dissociation of adsorbed CH3CH2CH into adsorbed CH3CH2C and H on Rh(211); r2SCAN+rVV10//rev-vdW-DF2 (remark: not checked against measurements; the slab's lower magnetic state isn't used); energy of reaction with all species adsorbed separately: -0.69 eV
amorphous In-Zn mixed oxide with a molar In-to-Zn ratio of 1:1, O atom (bonded to 3 In and 1 Zn at 2.07 to 2.23 Å), defect-free, melt-quenched sample 4; r2SCAN with semicore states (remark: such values missed their lab check; a learned potential made the glass); C_Q(¹⁷O): 3.26 MHz
F_O in a-InGaZnO4, at an O site originally bonded to Ga at 1.88 Å, Zn at 2.06 Å, Ga at 2.15 Å, In at 2.18 Å, Fermi level at the conduction band minimum, against ½F2 and ½O2; HSE06 (remark: a learned potential made the glass; not checked against measurements; one site in one model; may include the glass's own relaxation); energy required to form the defect in charge state +1: -1.40 eV
gas-phase reaction Mn(MeCp)2 → Mn(MeCp) + MeCp; PBE0-D3(BJ) (remark: not checked against measurements; a ground state's spin is unsure); BDE_298: 249.5 kJ mol⁻¹; entropy change of the reaction at 298 K and 1 bar: 237 J/(mol K)
a 6-atom Cu cluster on Si(100)-(2×1), with one Cl on each dimer atom, lowest form found, unreacted with the surface; HSE06+D3(BJ)//r2SCAN+rVV10 (remark: the same calculation in r2SCAN+rVV10 missed its lab check; an atom lies within the surface; a larger cell may hold a lower, longer shape; rests on an intact structure that is metastable against reacting with the surface); energy gain per atom on clustering of isolated adatoms (positive if clustering is favorable): 0.59 eV; mean adsorption energy per atom relative to free atoms (positive = exothermic): 2.39 eV; splitting energy into 4-atom + 2-atom adsorbed clusters: 0.73 eV
dissociation of adsorbed Al(C2H5)I2 into Al(C2H5)I* and I* on Al-terminated θ-CuAl2(001); rev-vdW-DF2; r(Al···I) of the scissile bond in the transition structure: 3.51 Å; magnitude of the TS imaginary frequency with the slab atoms held fixed: 53 cm-1; net QTAIM charge on the adsorbate in the transition state: -1.14 e; ZPE correction to Ea,fwd: -0.02 eV
dissociation of adsorbed CH3C(O)CHC(CH2)O into adsorbed CH2C(O)CHC(CH2)O and H on Ru(10-11); RPBE//rev-vdW-DF2; forward activation barrier from the adsorbed reactant: 0.44 eV
Re(0001) with 1.0 F/nm² on the terrace, etch step *ReF2 + *F → ReF3(g) (the Re is an adatom, and takes F from the terrace), A = 1.05 nm² per surface cell; r2SCAN+rVV10; TS Bader partial charge on the reacting F atom: -0.67 e